Calculated properties

When the gas-phase dissociative ionization e⁻ + CrO2(OEt)2 → CrO(OEt)2⁺ + O + 2 e⁻ is calculated with ωB97M-V//ωB97X-D3(BJ) (remark: not checked against measurements; the double hybrid and the other functionals disagree), the thermochemical threshold energy at 0 K is 12.38 eV.
We ran r²SCAN-D4//ωB97X-D3(BJ) on the gas-phase dissociative ionization e⁻ + BH2(SMe) → BH2 + SMe⁺ (rearranged) + 2 e⁻ (remark: not checked against measurements) and found that its thermochemical threshold energy at 0 K is 12.61 eV.
We ran CCSD(T)//ωB97X-D3(BJ) on Cl⁻ formation from gaseous HfCl4(AsH3) by electron-induced ion-pair dissociation, leaving HfCl3(AsH3)⁺ (remark: not checked against measurements) and found that its thermochemical threshold energy at 0 K is 7.69 eV.
When the gas-phase dissociative ionization e⁻ + La(NMe2)3 → La(NMe2)2⁺ + NMe2 + 2 e⁻ is calculated with r²SCAN-D4//ωB97X-D3(BJ) (remark: not checked against measurements), the thermochemical threshold energy at 0 K is 7.75 eV.